Ir2Ni2Pt (space group #139), wavelength: 633, thickness: 10; GGA-PBEsol; yellowness b*: 4; chroma C*: 4; share of sunlight that a flat surface absorbs: 21 %; transmittance of daylight through a film 10 nm thick: 14 %; width of the hyperbolic range of photon energy: 0.00 eV; contrast of the reflectance between polarisations at 633 nm: 1 points